Ta5B12 (R-3m), no spin; DFT (r2SCAN); density ρ 10.78 g/cm^3; cohesive energy per atom 7.42 eV atom⁻¹; electronic density of states at the Fermi level N(E_F) 0.121 per eV per atom
chromium monogermanide (CrGe) (Amm2); DFT (r2SCAN); magnetic moment 0.0 Bohr magnetons per atom
Gd6SiSb2 (P-62m); DFT-PBE; magnetic moment 5.2 Bohr magnetons per atom
KLiMg2As2 (P4/nmm); hybrid DFT (HSE06); calculated direct band gap 2.24 eV
Ru2P (Pnma); DFT-PBE; shear modulus of elasticity 70 GPa; E-modulus 192 GPa
Li13Cr5O18 (P-1); r2SCAN+U+rVV10; density ρ 3.60 g/cm^3; signed distance to the hull of all other phases (positive above) 38 meV per atom
perovskite gadolinium scandate; DFT (r2SCAN); magnetic moment 0.0 Bohr magnetons per atom
antimony sulfoiodide (SbSI) (R-3m); rev-vdW-DF2; magnetic moment 0.0 Bohr magnetons per atom